borophosphosilicate glass (BPSG) with 3 B and 2 P atoms per 14 Si atoms (Si28B6P4O75 cell), reaction Si-O + NH3 → Si-NH2 + H-O of one molecule with one Si-O bond, cleavage of one 1.66 Å bond chosen for a low-lying transition state, between an attacked Si bonded to 4 O and a leaving O bonded to 1 P and 1 Si with a bond angle of 123°; transition-state theory on r2SCAN+rVV10 (remark: not checked against measurements; the glass is a bond-switching model; other bonds change too; may be several orders of magnitude too high; no tunnelling or back reaction); intrinsic rate constant at 25 °C with the molecule in place at the bond (log10 of the value in s⁻¹) 0.2
(Mg_Ga, O_N) defect pair at the 180° domain wall parallel to (21-30) in hexagonal wurtzite GaN, stepped IDB* (a kink each 2½ cells), propagating through movement of those kinks, net defect charge 0, defect coordinates (0.333, 0.667, 0) and (-0.333, 0.333, 0) referred to the cell of the nonpolar parent phase, one defect in each 87 Å² of wall; r2SCAN+rVV10; shortest bond distance around O in the more stable domain 1.97 Å; net atomic charge of O from Bader analysis, preferred domain -1.42 e
gaseous MoCl4(NMe2)⁺, singlet, cation of: tetrachloro(dimethylamido)molybdenum; ωB97X-D3(BJ); maximum Cl-Mo-N angle 118 degrees
Ge(100)-(2×1), with one Cl on each dimer atom, etch step (*Ge)2(*GeCl)GeCl + H(g) → (*Ge)(*GeCl)GeHCl + *Ge• (H• breaking the Ge-Ge back bond), 1.28 nm² cell; r2SCAN+rVV10 (remark: this method missed its lab check on barriers; no saddle was found; semilocal DFT tends to lower or remove radicals' barriers); Ea from the initial state of the path 0.00 eV